First-principles data

* Ni<sub>3</sub>Mg<sub>9</sub>La in C2/m: r²SCAN Re ε<sub>r</sub> at 633 nm wavelength -6.8, imaginary part of the dielectric function at 633 nm 21
* C<sub>12</sub>H<sub>9</sub>Cl<sub>2</sub>N<sub>3</sub>O<sub>4</sub> in P-1: r2SCAN+rVV10 m<sub>e</sub>* 8.10 m_0
* spinel In<sub>2</sub>CdO<sub>4</sub>: r²SCAN ⟨q<sub>Bader</sub>⟩(Cd) 1.28 e, ⟨q<sub>Bader</sub>⟩(In) 1.93 e, ⟨q<sub>Bader</sub>⟩(O) -1.29 e
* CrFe<sub>3</sub>Zn<sub>2</sub>O<sub>8</sub> in R-3m: r2SCAN+U in-plane (ab) electron effective mass 1.8 m_0, effective electron mass in the c direction 33 m_0
* Y<sub>2</sub>AsSe in R-3m: r²SCAN absorption cross section per unit volume of a small sphere in water from 400 to 700 nm 7.8 μm²/μm³, absorption cross section per unit volume of a small sphere in water from 700 to 1350 nm 28 μm²/μm³
* BaN<sub>2</sub>H<sub>6</sub>Br<sub>2</sub> in R-3m: r2SCAN+rVV10 EFG tensor eigenvalue V<sub>zz</sub> for Br -4.07 ×10²¹ V/m², asymmetry parameter of the electric field gradient at Br 0.00, size of the Br NMR quadrupolar coupling C<sub>Q</sub> 30.4 MHz, max. NQR freq. (Br) 15.2 MHz
* AlPd<sub>2</sub>Ba in P6<sub>3</sub>/mmc: r²SCAN enthalpy of formation -0.74 eV/atom
* VCs<sub>2</sub>Se<sub>2</sub>S in C2/m: r2SCAN+rVV10 distance between the nearest vanadium and sulfur atoms 2.23 Å, distance between the nearest vanadium and selenium atoms 2.27 Å, distance between the nearest cesium and selenium atoms 3.56 Å